First-principles data

formula & symmetry & system & theory & remark & computed bandgap energy [eV] \\
\hline
Ag2F5Pd(100) surface & C2/c & film thickness 10.0 Å & hybrid DFT (HSE06) & - & 0.0 \\
Ti3Pd3Ge2Si & P-62m & (10-10) surface, 5.7 Å film & DFT (PBEsol) & - & 0.0 \\
CuNi2(001) surface & I41/amd & film thickness 5.2 Å & DFT (r2SCAN) & - & 0.0 \\
P4Sn3(11-20) surface & R-3m & film thickness 8.2 Å & HISS & - & 0.4 \\
HfMn3Ta2(110) surface & P4/mmm & film thickness 8.6 Å & DFT (r2SCAN) & - & 0.0 \\
Mo4AlS8 & I-4m2 & - & hybrid DFT (HSE06) & doubtful & 0.4 \\
MgPt2Si2Sr(11-20) surface & P-3m1 & film thickness 8.5 Å & TM & - & 0.0 \\
Ba2GaSnAs & P21/m & (010) surface, 9.2 Å film & HSE12 & - & 0.5 \\